PBE0-D3(BJ) run on gas-phase reaction Cu(hfac)2 → Cu(hfac) + hfac, hfac: hexafluoroacetylacetonato finished: Cu-O distance to the leaving ligand in the reactant = 1.911 Å, total Wiberg-Mayer bond order to the leaving ligand = 0.57, Bader charge on the leaving ligand in the reactant = -0.64 e, electronic dissociation energy to unrelaxed fragments = 385 kJ/mol